Computed values

Compound; Symmetry; System; Theory; Remark; Mean radial shift ⟨Δr⟩ of the defect's first neighbours (negative if inward) [Å]; Maximum host-atom displacement [Å]
As2BaSrZn; Cmc21; neutral strontium antisite on the barium site, 30-atom cell; r2SCAN meta-GGA; -; -0.051; 0.075
CoHfRh2; P4/mmm; neutral cobalt antisite on the hafnium site, 32-atom cell; r2SCAN meta-GGA; -; -0.071; 0.097
Al5In; P4/mmm; neutral indium antisite on the aluminum site (site 2 of 3), 54-atom cell; r2SCAN meta-GGA; -; 0.073; 0.102
Cs2Mn3Se4; Ibam; neutral Mn vacancy (site 1 of 2), 36-atom cell; r2SCAN meta-GGA; not the ground state; 0.185; 0.247
Ca2Ge3NiPt4; P-4m2; neutral germanium antisite on the platinum site (site 3 of 3), 30-atom cell; r2SCAN meta-GGA; -; -0.077; 0.277
Ge2Mn2Yb; I4/mmm; neutral ytterbium vacancy, 25-atom cell; DFT (PBEsol); -; -0.009; 0.062
CdMg3O8Sn2; Imm2; neutral oxygen vacancy (next to 3 Mg and 1 Sn), 28-atom cell; r2SCAN meta-GGA; -; 0.095; 0.318
Al2Ga3In2Sb7; Imm2; neutral indium antisite on the aluminum site (site 2 of 2), 28-atom cell; r2SCAN meta-GGA; -; 0.116; 0.122
YZr2Ni9; P4/mmm; neutral Ni vacancy (site 4 of 4), 48-atom cell; r2SCAN meta-GGA; -; 0.012; 0.136
PtS6Se2Sn3; P3m1; neutral platinum antisite on the sulfur site (site 2 of 6), 36-atom cell; r2SCAN+D3(BJ); -; -0.179; 0.245
CoPtTiW; Pmmm; neutral cobalt vacancy, 32-atom cell; r2SCAN meta-GGA; -; 0.012; 0.107
AlCuGaHf; Pmmm; neutral copper antisite on the gallium site, 32-atom cell; r2SCAN meta-GGA; -; -0.041; 0.121